First-principles data

We ran RPBE on a near-interface V_O at Si(001)/SiO2, interface model 3 (5.7 Å into the amorphous SiO2 from interface 1, total charge 0, reaction: Si-Si + H2O → Si-OH + H-Si) (remark: one path at one site in one model; not checked against measurements) and found that its energy of the initial state relative to the neutral site alone and H2O in the gas is 0.11 eV, its energy of the transition state relative to the neutral site alone and H2O in the gas is 2.03 eV and its energy of the final state relative to the neutral site alone and H2O in the gas is -0.86 eV.